* IrSi in #62, 0.2 at.% excess Ir: RPBE + dilute-defect thermodynamics (remark: the same calculation in r2SCAN missed its lab check on diffusion in compounds; the perfect crystal would probably distort at 0 K; a lower path may exist; the crystal distorts easily, so it may depend on the cell; may not be converged with the cell's size) effective activation energy for Si interstitial-mediated diffusion along the a axis at 300 °C (formation + migration) 4.89 eV